- Al$_{2}$CO (R-3m): GGA-PBEsol V/N 10.0 Å3/atom
- BaAgAuGa$_{2}$ (Imm2): GGA-PBEsol polycrystalline longitudinal elastic wave velocity v$_{l}$ 3.283 km/s, polycrystalline transverse sound velocity 1.525 km/s, Debye characteristic temperature from elastic data 181.2 K
- TiTaNbIr (F-43m), -1% biaxial strain in the (001) plane: PET-MAD-S 1.6 (machine-learned potential) V/N 16.1 Å3/atom
- ZrNbV$_{2}$Ge$_{2}$ (P4mm): r²SCAN density of electronic states g(E) within roughly 0.2 eV on either side of the Fermi level 0.399 states/eV per atom, direction-averaged Drude plasma frequency 3.395 eV, ħω_p,ab 3.817 eV, bare c-axis plasma frequency ω$_{p}$,c 2.334 eV, ⟨ρλ⟩ (orientational average) 18.75 10⁻¹⁶ Ω m², in-plane ρ$_{0}$ × λ (⊥ c) 15.16 10⁻¹⁶ Ω m²
- Mo2GaC (R3m): HSE03 calculated E$_{g}$ 0.00 eV [lab value: Mo2GaC (MAX phase, P63/mmc): band gap = 0 eV (a metal, no gap)]
- Ta$_{4}$Au (Fmmm), (010) in-plane biaxial strain of -3%, no out-of-plane cell relaxation: r²SCAN density of electronic states g(E) within roughly 0.2 eV on either side of the Fermi level 0.794 states/eV per atom, strain-induced change in total energy 50.41 meV/atom, average of the two in-plane principal stresses (tension taken as positive) -16.35 GPa
- GaAlAs$_{2}$ (P3m1): GFN1-xTB (tight binding) V/N 22.8 Å3/atom
- RbK₄CuO₂Se (P4/mmm): r2SCAN+D4 frequency of the lowest Γ-point optical mode (negative values denote imaginary frequencies) 58.62 cm-1, mean electronic dielectric constant ε$_{∞}$ 3.095, static refractive index n(0) averaged over directions 1.759
- GdY$_{3}$O$_{4}$F$_{4}$ (Cm): HSE06 formation energy per atom -4.04 eV per atom
- AlIn$_{3}$P$_{4}$ (Cm): r²SCAN V/N 24.3 Å3/atom
- Cs$_{3}$La$_{3}$TeS$_{5}$ (Cm): r²SCAN mean electronic dielectric constant ε$_{∞}$ 4.610, static refractive index n(0) averaged over directions 2.147
- Ni$_{3}$In$_{2}$Ge (P6/mmm): GGA-PBEsol formation energy per atom -0.20 eV per atom
- SrPtO$_{3}$ (Cmcm): r²SCAN static dielectric constant ε$_{0}$ 11.9
- CoCuSn4 (P4/mmm): GGA-PBEsol (remark: without LO-TO splitting) top zone-centre optical mode 188 cm-1
- MnNiAl$_{2}$ (Cmmm): GGA-PBEsol V/N 12.2 Å3/atom
- BaCaAg$_{2}$Sn$_{2}$ (Imm2), -2.25% (100) biaxial strain: GGA-PBEsol V/N 25.6 Å3/atom